Simulation summary

- orthorhombic Sb2Se3 in Pnma, orthorhombic, W interstitial defect (W_i): DD-RSH-CAM (remark: a lower state may be missing; spin-orbit coupling matters here, and is left out; less sure for a partly filled d or f shell; a charge may not be stable; an unsure finite-size correction; this method missed its lab check) (6+/5+) defect level above the top of the valence band 0.09 eV, (6+/5+) defect level below the bottom of the conduction band 1.29 eV
- sinoite (N2OSi2), Li replacing Si (Li_Si): r²SCAN with HSE06 band edges (remark: a charge may not be stable; the host's gap may be too narrow; the carriers probably lie mostly on the host's atoms) (1+/0) defect level above the top of the valence band 1.51 eV
- wurtzite GaN, pair made of a vacancy on the Ga sublattice and Zn replacing Ga (V_Ga–Zn_Ga), net spin 1 μB at charge +1 and 0 μB at charge 0: HISS (remark: the same atoms are lower as another defect; this method missed its lab check) (1+/0) defect level above the top of the valence band 1.56 eV, (1+/0) defect level below the bottom of the conduction band 2.50 eV
- cubic Y2O3 in Ia-3, Sn on Y's site, on the Y site with 6 O neighbours at a mean 2.28 Å, net spin 1 μB at charge -2 and 0 μB at charge -3: DFT-r2SCAN (remark: one charge is never the lowest (negative U); this method missed its lab check) (2-/3-) defect level above the top of the valence band 4.57 eV, (2-/3-) defect level below the bottom of the conduction band 0.10 eV
- Al2MgO4 spinel in Fd-3m, cubic, Mn replacing Mg (Mn_Mg): r²SCAN with HSE06 band edges (remark: less sure for a partly filled d or f shell; the host's gap may be too narrow; this method missed its lab check) (2+/1+) defect level above the top of the valence band 1.41 eV, (2+/1+) defect level below the bottom of the conduction band 5.77 eV, (1+/0) defect level above the top of the valence band 2.42 eV, (1+/0) defect level below the bottom of the conduction band 4.76 eV
- wurtzite AlN in P63mc, vanadium (V, which isn't a vacancy) on Al's site, in its lowest form at each charge: DFT-r2SCAN (remark: not checked against measurements) (2+/1+) defect level above the top of the valence band 1.15 eV, pressure coefficient of ε(+2/+1) − EV 1 meV/GPa, ∂(E_CBM − ε(+2/+1))/∂P 41 meV/GPa
- alpha-CaF2, pair made of Na replacing Ca and La replacing Ca (Na_Ca–La_Ca), in its lowest form at each charge: DFT-r2SCAN (remark: one charge would lose its carrier to a band; not checked against measurements) (1+/0) defect level above the top of the valence band -0.14 eV, pressure coefficient of ε(+1/0) − EV -8 meV/GPa, ∂(E_CBM − ε(+1/0))/∂P 75 meV/GPa
- stibnite S3Sb2 in Pnma, orthorhombic, As interstitial defect (As_i): G0W0 from r²SCAN + r²SCAN+rVV10 relaxation energies (remark: a lower state may be missing; not converged with the cell's size; not checked against measurements) (3+/1+) defect level above the top of the valence band 0.87 eV, (1+/1-) defect level above the top of the valence band 1.14 eV
- alpha-Al2O3 in R-3c, rhombohedral, pair made of Ge replacing Al and Cl replacing O (Ge_Al–Cl_O), in its lowest form at each charge: DFT-r2SCAN (remark: not checked against measurements) (0/1-) defect level above the top of the valence band 6.16 eV, pressure coefficient of ε(0/-1) − EV 21 meV/GPa, ∂(E_CBM − ε(0/-1))/∂P 29 meV/GPa
- ordered Hf0.5Zr0.5O2 in Pc, monoclinic, pair made of Ti replacing Hf and Al replacing Zr (Ti_Hf–Al_Zr), an ordered alloy, in its lowest form at each charge: DD-r²SCAN (remark: the pair may not be bound; not checked against measurements) (2-/3-) defect level above the top of the valence band 5.55 eV, pressure coefficient of ε(-2/-3) − EV 24 meV/GPa, ∂(E_CBM − ε(-2/-3))/∂P -11 meV/GPa
- Si-I, pair made of a Si self-interstitial and a substitutional B atom (Si_i–B_Si), net spin 1 μB at charge 0 and 0 μB at charge -1: DD-r²SCAN (remark: one charge is never the lowest (negative U)) (0/1-) defect level above the top of the valence band 0.81 eV, (0/1-) defect level below the bottom of the conduction band 0.34 eV
- zinc-blende Si0.5Ge0.5, pair made of a vacancy on the Si sublattice and B replacing Si (V_Si–B_Si), an ordered alloy, net spin 2 μB at charge -1 and 1 μB at charge -2: DD-r²SCAN (remark: the spin is unsure; the pair isn't bound at some charges) (1-/2-) defect level above the top of the valence band 0.76 eV, (1-/2-) defect level below the bottom of the conduction band 0.34 eV
- oxygen interstitial defect in amorphous In-Ga-Zn oxide of metal composition In:Ga:Zn = 2:1:3, at a site where it rests at charge 0 as a peroxide ion, with O bonded to Zn at 1.98 Å, Zn at 2.06 Å, Zn at 2.07 Å, and O bonded to Zn at 1.92 Å, In at 2.20 Å: DFT-HSE06 (remark: a learned potential made the glass; not checked against measurements, and a related check on crystals missed; one site in one model) (0/2-) defect level above the top of the valence band 1.43 eV
- ordered Mg0.5Zn0.5O in Pmc21, orthorhombic, Bi replacing Zn (Bi_Zn), an ordered alloy: r²SCAN with HSE06 band edges + a hydrogenic model with r²SCAN's band mass (remark: spin-orbit coupling matters here, and is left out; the host's gap may be too narrow) (1+/0) defect level above the top of the valence band 3.78 eV, (1+/0) defect level below the bottom of the conduction band 0.08 eV
- O3W in P21/c, monoclinic, Rh replacing W (Rh_W): DFT-HSE06 (remark: less sure for a partly filled d or f shell; the host's gap is unsure) (3+/1+) defect level above the top of the valence band 0.75 eV, (3+/1+) defect level below the bottom of the conduction band 2.42 eV, (1+/0) defect level above the top of the valence band 0.81 eV, (1+/0) defect level below the bottom of the conduction band 2.35 eV, (0/1-) defect level above the top of the valence band 1.17 eV, (0/1-) defect level below the bottom of the conduction band 2.00 eV
- O on N's site beside O on N's site in free-standing monolayer h-BN: r²SCAN+rVV10 with spin–orbit coupling (remark: such values missed their lab check) (2+/1+) defect level above the top of the valence band 0.31 eV, (+2/+1) charge transition level relative to the vacuum level -5.73 eV, (1+/0) defect level above the top of the valence band 1.96 eV, (+1/0) charge transition level relative to the vacuum level -4.08 eV, (0/1-) defect level above the top of the valence band 4.90 eV, (0/-1) charge transition level relative to the vacuum level -1.14 eV
- rhombohedral perovskite LaAlO3, Bi on Al's site, in its lowest form at each charge: DD-r²SCAN (remark: not checked against measurements) (2+/0) defect level above the top of the valence band 3.60 eV
- monoclinic HfO2 in P21/c, monoclinic, pair made of Sn replacing Hf and Lu replacing Hf (Sn_Hf–Lu_Hf), in its lowest form at each charge: DD-r²SCAN (remark: not checked against measurements) (0/1-) defect level above the top of the valence band 1.02 eV, pressure coefficient of ε(0/-1) − EV -5 meV/GPa, ∂(E_CBM − ε(0/-1))/∂P 13 meV/GPa
- Ta on W's site in free-standing monolayer WS2 (2H) under 2% biaxial tension: r²SCAN+rVV10 with spin–orbit coupling (remark: such values missed their lab check) (1+/0) defect level above the top of the valence band -0.28 eV, (1+/0) defect level below the bottom of the conduction band 1.71 eV, (+1/0) charge transition level relative to the vacuum level -6.07 eV, (0/1-) defect level above the top of the valence band 0.51 eV, (0/1-) defect level below the bottom of the conduction band 0.92 eV, (0/-1) charge transition level relative to the vacuum level -5.29 eV
- tetragonal BaO3Ti in P4mm, tetragonal, Li replacing Ba (Li_Ba): DD-RSH-CAM (remark: the perfect host is probably unstable at 0 K; this method missed its lab check) (1+/1-) defect level above the top of the valence band 1.26 eV, (1+/1-) defect level below the bottom of the conduction band 3.06 eV
- zinc-blende CdS in F-43m, cubic, Pt interstitial defect (Pt_i): r²SCAN with HSE06 band edges (remark: a lower state may be missing; spin-orbit coupling matters here, and is left out; less sure for a partly filled d or f shell) (2+/1+) defect level above the top of the valence band 0.35 eV, (2+/1+) defect level below the bottom of the conduction band 1.75 eV, (1+/0) defect level above the top of the valence band 0.90 eV, (1+/0) defect level below the bottom of the conduction band 1.21 eV
- an adatom of Co on free-standing monolayer 1T-SnS2: dielectric-dependent range-separated hybrid r²SCAN (remark: at one charge the adatom has sunk in, nearly as a split interstitial; the defect holds the carrier little better than the perfect sheet does; such values missed their lab check) (2+/1+) defect level above the top of the valence band 0.53 eV, (2+/1+) defect level below the bottom of the conduction band 3.06 eV, (+2/+1) charge transition level relative to the vacuum level -7.50 eV
- zincite (OZn), P replacing O (P_O), net spin 1 μB at charge +6 and 0 μB at charge +5: DD-r²SCAN (remark: it has rearranged away from the named sites; the same atoms are lower as another defect; an unsure charge correction) (6+/5+) defect level above the top of the valence band 0.64 eV, (6+/5+) defect level below the bottom of the conduction band 2.71 eV
- α-MoO3, B replacing Mo (B_Mo): DFT-HSE06 (remark: the host's gap is unsure) (1-/3-) defect level above the top of the valence band 2.81 eV, (1-/3-) defect level below the bottom of the conduction band 0.70 eV